Computed values

Task: estimate the HSE06 on r²SCAN geometries result for an O atom (bonded to 4 In; 2.58 Å from the defect) at an O vacancy (charge 0; the missing O was bonded to 3 In and 1 Zn; nearest metals Zn at 1.9 Å, In at 2.1 Å, In at 2.2 Å, In at 2.7 Å and Zn at 3.3 Å) in amorphous In-Zn-O with In:Zn = 1:1 (remark: such values missed their lab check; a learned potential made the glass; the structure isn't a minimum in HSE06; it may ionize in a larger cell).
Answer: ¹⁷O quadrupolar coupling constant C_Q 3.34 MHz

Q: What does rev-vdW-DF2 give for AlH<sub>2</sub>(acac)(ads) on Ru(0001) (acac: acetylacetonate) (remark: this method missed its lab check)?
A: The adsorption energy E<sub>ads</sub> (negative = bound) is -3.45 eV and the ΔE<sub>f</sub> [Al(s), CH<sub>4</sub>(g), H<sub>2</sub>O(g), H<sub>2</sub>(g) reference] is 0.78 eV.

Task: estimate the HISS result for boron in an interstitial position in monoclinic hafnium(IV) oxide [#14] (net spin 0 μB at charge +1 and 1 μB at charge 0) (remark: one charge is never the lowest (negative U); such values missed their lab check).
Answer: energy released on relaxing charge state +1 from the equilibrium geometry of charge state 0 to its own 1.59 eV, dimensionless Huang–Rhys coupling constant S for the defect relaxing in charge state +1 from its charge 0 geometry 38, effective vibrational quantum ħΩ at charge +1 along the generalized coordinate Q between charge states +1 and 0 38 meV and effective vibrational quantum ħΩ at charge 0 along the generalized coordinate Q between charge states +1 and 0 38 meV

Q: What does r²SCAN with HSE06 band edges give for nitrogen in an interstitial position in zinc-blende Ge<sub>0.5</sub>Si<sub>0.5</sub> (in the growth that favours it most, with chemical potentials relative to the elements of -2.23 eV for N) (remark: a lower state may be missing; not checked against measurements)?
A: The formation energy at the VBM for charge state +1 is 3.64 eV, the formation energy at the VBM for charge state 0 is 3.96 eV, the formation energy at the VBM for charge state -1 is 4.60 eV and the defect formation enthalpy with the Fermi energy at midgap is 3.96 eV.